formula & case & theory & remark & binding energy E$_{b}$ of the fluorine 1s level with respect to the vacuum level of the surface without adsorbates (calibrated to one measured line) [eV] \\
\hline
fluorinated (001) surface of monoclinic HfO$_{2}$ with a bridging F coverage of 7.6 nm⁻² & F atom (in C5HF6O2; bonded to C; F-C 1.32 Å; one of 2 alike) of reacted hexafluoroacetylacetone (enol) (split into C5HF6O2 (on Hf) and H (on O)), coverage 0.95 per nm² & PBEsol ΔSCF on r2SCAN+rVV10 geometries & its lab check passed, but had no case like this; one of several forms of this termination; the surface is metastable, as it has a lower form; other products may be lower & 694.08 \\